Calculated properties

trigonal Li9Mg2CoO3 (space group P-3m1, no. 164) by r²SCAN-L (remark: doubtful: it includes the strain energy of another functional's geometry) => excess enthalpy over a mechanical mixture of Pm-3m Li3MgO and Pm-3m Li3CoO -30.19 meV per atom